When B-alloyed AlN in the layered hexagonal phase (layers held flat, 16.7% B on cation sites, ordered in full columns along c) (stress-free, Al40B8N48 cell) is calculated with PBEsol (remark: not checked against measurements), the ΔE relative to wurtzite is 357.8 meV per formula unit.
When Ca-doped rocksalt Al0.75Sc0.25N with 18.8% cation substitution and charge-compensating vacancies on 6.25% of the nitrogen sites (stress-free, one quasi-random Al27Sc12Ca9N45 cell) is calculated with r²SCAN+rVV10 (remark: this method missed its lab check), the ΔE relative to wurtzite is 33.7 meV per formula unit.
We ran PBEsol on AlN, layered hexagonal, buckling suppressed by constraint, cation-site dopants Ca (16.7%) and V (8.33%) (stress-free, one quasi-random Al36Ca8V4N48 cell) (remark: not checked against measurements) and found that its ΔE relative to wurtzite is 181.2 meV per formula unit.
We ran LDA on rock salt GaN with Zn on 8.33% of the cation sites and Zr on 8.33% of the cation sites (stress-free, one quasi-random Ga40Zn4Zr4N48 cell) (remark: the same calculation in r2SCAN+rVV10 missed its lab check) and found that its ΔE relative to wurtzite is 673.6 meV per formula unit.